Simulation summary

At the r2SCAN level, BaPdGa (space group #57) shows a reflectance at 450 nm of 49 %, a reflectance at 550 nm of 58 %, a reflectance at 633 nm of 60 % and a reflectance at 650 nm of 60 %.
According to r2SCAN, Ca3Ag8Ga3 (space group Immm) has a real dielectric function ε1(633 nm) of -17 and an Im(ε) at 633 nm of 12.